DFT results

[HSE03] TiGeO4 (Pnc2), on the lattice of SnGeO4: calculated band gap = 3.31 eV